DFT results

Compound	Case	Method	Remark	log10 k (k in s⁻¹) at 200 °C	log10 k (k in s⁻¹) at 300 °C	log10 k (k in s⁻¹) at 400 °C
outward diffusion of C at the Ni-terminated δ-Ni2Si(100) surface	axes b < a < c, 1.9 C atoms/nm², from its most stable site 2.15 to 4.3 Å deep to that up to 2.15 Å deep	rev-vdW-DF2 + harmonic transition-state theory	not checked against measurements; the saddle leads to a state with a displaced host atom	5.5	6.8	7.8
P out-diffusion at the Al/Sc-terminated Al<sub>3</sub>Sc(111) surface	phosphorus at 1.1 atoms/nm², resurfacing from the most favorable site at most 2.15 Å deep to the most favorable surface site	rev-vdW-DF2 + harmonic transition-state theory	not checked against measurements; a host atom moved far off its site; metastable, as a structure with a displaced host atom lies over 1 eV lower; the saddle leads to a state with a displaced host atom	12.0	12.2	12.3
outward diffusion of B at the ferromagnetic Ni(100) surface	1.8 B atoms/nm², from its most stable site 2.15 to 4.3 Å deep to that up to 2.15 Å deep	RPBE + harmonic transition-state theory on rescaled rev-vdW-DF2 geometries and vibrations	not checked against measurements; a whole plane shifted sideways, so it may depend on the slab's size; the saddle leads to a state with a displaced host atom	3.9	5.6	6.7
inward diffusion of Cl at the Si/Ti-terminated C54-TiSi<sub>2</sub>(131) surface	axes a < b < c, 1.4 Cl atoms/nm², from its most stable site on the surface to that 2.15 to 4.3 Å deep	RPBE + harmonic transition-state theory on rescaled rev-vdW-DF2 geometries and vibrations	not checked against measurements; rough, as the saddle is mainly a motion of other atoms; the saddle leads to a state with a displaced host atom	-59.8	-47.3	-38.6